Computed values

With hybrid DFT (HSE06), we obtain for orthorhombic ZnSiN2 (Pna21) (+5.4% shear strain between [100] and [010]) an E_onset (α = 10 μm⁻¹) of 6.161 eV, a reflectance at 589 nm of 12.38 %, a refractive index at 589 nm of 2.086, an absorption index k at 589 nm of 0.000, a refractive index at 193 nm of 2.729 and an absorption index k at 193 nm of 0.221. Experiment gives ZnSiN2 (Pna21) a refractive index of 2.18 (film, at 676.4 nm, in the basal plane, TM guided mode, assumed to be n_y).
Calculations on Ag2CdSiS2Se2 (C2) (-1.6% biaxial strain in the (001) plane) with DFT-PBEsol yield an E_onset (α = 10 μm⁻¹) of 2.263 eV, a reflectance at 589 nm of 27.67 %, a refractive index at 589 nm of 3.171, an absorption index k at 589 nm of 0.373, a refractive index at 193 nm of 2.075 and an absorption index k at 193 nm of 1.816.
With PBE0-1/3, we obtain for SnGe2SiS8 (P-4) (on the lattice of SnGe2SiSe8) an E_onset (α = 10 μm⁻¹) of 4.868 eV, a reflectance at 589 nm of 14.45 %, a refractive index at 589 nm of 2.227, an absorption index k at 589 nm of 0.000, a refractive index at 193 nm of 2.979 and an absorption index k at 193 nm of 0.841.
With TASK, we obtain for YScC₃N₆ (#8) an E_onset (α = 10 μm⁻¹) of 4.065 eV, a reflectance at 589 nm of 13.99 %, a refractive index at 589 nm of 2.195, an absorption index k at 589 nm of 0.000, a refractive index at 193 nm of 1.995 and an absorption index k at 193 nm of 1.091.
With B3PW91, we obtain for 6H-SiC (P63mc) (+2.25% shear strain between [1-100] and [11-20]) an E_onset (α = 10 μm⁻¹) of 5.876 eV, a reflectance at 589 nm of 18.27 %, a refractive index at 589 nm of 2.493, an absorption index k at 589 nm of 0.000, a refractive index at 193 nm of 3.499 and an absorption index k at 193 nm of 0.289. As measured, unstrained SiC (6H, P63mc) has a refractive index of 2.6 (visible range).
With DFT (r2SCAN), we obtain for BaBiSe2F (P4/nmm) an E_onset (α = 10 μm⁻¹) of 1.155 eV, a reflectance at 589 nm of 49.43 %, a refractive index at 589 nm of 3.346, an absorption index k at 589 nm of 2.753, a refractive index at 193 nm of 1.648 and an absorption index k at 193 nm of 1.278.
With GW (G0W0 from r2SCAN), we obtain for Ba₂MgSeO₆ (#225) an E_onset (α = 10 μm⁻¹) of 5.120 eV, a reflectance at 589 nm of 10.48 %, a refractive index at 589 nm of 1.958, an absorption index k at 589 nm of 0.000, a refractive index at 193 nm of 2.034 and an absorption index k at 193 nm of 0.173.
With DD-r2SCANH, we obtain for cinnabar-type HgSe (shear strain of +1.2% between the [112̄0] and [11̄00] directions) an E_onset (α = 10 μm⁻¹) of 2.637 eV, a reflectance at 589 nm of 31.65 %, a refractive index at 589 nm of 3.567, an absorption index k at 589 nm of 0.133, a refractive index at 193 nm of 1.203 and an absorption index k at 193 nm of 2.037. When unstrained HgSe (F-43m) is measured, the refractive index is 3.46 (at 589 nm).
Calculations on CS₂ (#64) ((001) biaxial strain, ε = -0.8%) with r2SCAN+D3(BJ) yield an E_onset (α = 10 μm⁻¹) of 3.394 eV, a reflectance at 589 nm of 16.95 %, a refractive index at 589 nm of 2.400, an absorption index k at 589 nm of 0.000, a refractive index at 193 nm of 1.236 and an absorption index k at 193 nm of 0.050.
Calculations on the rubidium cobalt hydride Rb₃CoH₆ (#225) (at 3 gigapascals) with HSEsol yield an E_onset (α = 10 μm⁻¹) of 6.232 eV, a reflectance at 589 nm of 8.114 %, a refractive index at 589 nm of 1.797, an absorption index k at 589 nm of 0.000, a refractive index at 193 nm of 2.826 and an absorption index k at 193 nm of 0.255.
With hybrid DFT (HSE06), we obtain for 4H-ZnS (P63mc) (-0.5% biaxial strain in the (11-20) plane) an E_onset (α = 10 μm⁻¹) of 4.768 eV, a reflectance at 589 nm of 15.45 %, a refractive index at 589 nm of 2.296, an absorption index k at 589 nm of 0.000, a refractive index at 193 nm of 2.996 and an absorption index k at 193 nm of 1.159. In experiments on unstrained ZnS (zincblende, F-43m), the refractive index is 2.25 (at 10600 nm).
With r2SCANh, we obtain for CaLaBiZrO₆ (#146) (using the SrLaBiZrO₆ cell parameters) an E_onset (α = 10 μm⁻¹) of 5.255 eV, a reflectance at 589 nm of 12.52 %, a refractive index at 589 nm of 2.095, an absorption index k at 589 nm of 0.000, a refractive index at 193 nm of 2.977 and an absorption index k at 193 nm of 0.991.